DFT results

Within DFT (PBE), Nb5Si2B (Ima2) is found to have an E_form of -0.67 eV atom⁻¹. Rb3Cr4O12 (R3) was studied in r²SCAN+U, where its density equals 3.51 g/cc and its ΔE vs. competing phases equals 64 meV/atom. hexagonal Ru2Os3IrZn2 (P-6m2, no. 187) (spin polarisation off) was studied in DFT (PBE), where its G-modulus equals 146 GPa and its Young's modulus (Y) equals 371 GPa. Within r²SCAN+D4, ScSbO3 (P63mc) is found to have a calculated band gap of 2.86 eV. Within r²SCAN+rVV10, KMnP (P4/nmm) is found to have a density of 3.10 g/cc, a ΔE vs. competing phases of -137 meV/atom and a cohesive energy of the solid of 3.34 eV atom⁻¹. Within r2SCAN meta-GGA, orthorhombic Li5TiN3 (Imm2, no. 44) is found to have a density of 2.44 g/cc, a ΔE vs. competing phases of -106 meV/atom and a cohesive energy of the solid of 3.98 eV atom⁻¹. In experiments on Li5TiN3 (cubic, Ia-3), the density is 2.42 g/cm³ (X-ray). Within r2SCAN meta-GGA, monoclinic KMoF4 (C2/c, no. 15) is found to have an E_form of -2.78 eV atom⁻¹. Within r²SCAN+U, triclinic Ba6Co5NbO17 (P1, no. 1) is found to have an E_form of -2.27 eV atom⁻¹.